{"formula": "Pb5BiTe6", "sg": "P-3m1", "xc": "vdW-DF-cx", "density [g/cm³]": 8.28, "energy above competing phases [meV/atom]": 42, "states at Fermi level [per eV per atom]": 0.37}
{"formula": "Cs6TlMnO6", "sg": "P21/m", "xc": "r2SCAN", "density [g/cm³]": 5.00, "energy above competing phases [meV/atom]": 18, "cohesive energy [eV/atom]": 3.43}
{"formula": "SrBiHfO4", "sg": "I4mm", "xc": "r2SCAN", "density [g/cm³]": 8.32, "energy above competing phases [meV/atom]": 269, "cohesive energy [eV/atom]": 5.76, "states at Fermi level [per eV per atom]": 0.18}
{"formula": "monazite-type calcium sulphate", "xc": "r2SCAN", "density [g/cm³]": 2.94, "energy above competing phases [meV/atom]": 30, "cohesive energy [eV/atom]": 5.10, "expt.": "CaSO4 (CaSO4 II (anhydrite), Cmcm): density = 2.96 g/cm³; CaSO4 (Cmcm): cohesive energy = 2887.8 kJ/mol (298 K, enthalpy of atomisation at 298.15 K)"}
{"formula": "Au4Be3", "sg": "P4/mmm", "xc": "r2SCAN", "density [g/cm³]": 14.37, "energy above competing phases [meV/atom]": 28, "cohesive energy [eV/atom]": 3.68, "states at Fermi level [per eV per atom]": 0.22}
{"formula": "LiNb13O33", "sg": "C2/m", "xc": "r2SCAN", "density [g/cm³]": 4.37, "energy above competing phases [meV/atom]": 22, "cohesive energy [eV/atom]": 6.67}
{"formula": "SrMgOTe", "sg": "P63mc", "xc": "r2SCAN", "density [g/cm³]": 4.27, "cohesive energy [eV/atom]": 4.23}
{"formula": "KNbTe2", "sg": "P-6m2", "xc": "r2SCAN+rVV10", "density [g/cm³]": 5.77, "energy above competing phases [meV/atom]": 32, "cohesive energy [eV/atom]": 3.97}
{"formula": "Pd2PtP4S2", "sg": "P21/c", "xc": "r2SCAN+rVV10", "density [g/cm³]": 6.21, "energy above competing phases [meV/atom]": 51, "cohesive energy [eV/atom]": 4.48}
{"formula": "Sc2ZrN3", "sg": "Immm", "xc": "r2SCAN", "density [g/cm³]": 5.33, "energy above competing phases [meV/atom]": -1, "cohesive energy [eV/atom]": 6.83, "states at Fermi level [per eV per atom]": 0.19}
{"formula": "Cu2Ta4O11", "sg": "P21", "xc": "r2SCAN+U", "density [g/cm³]": 8.13, "energy above competing phases [meV/atom]": 47}
{"formula": "ScNb2N3", "sg": "R-3m", "xc": "r2SCAN", "density [g/cm³]": 7.03, "energy above competing phases [meV/atom]": 14, "cohesive energy [eV/atom]": 6.89, "states at Fermi level [per eV per atom]": 0.02}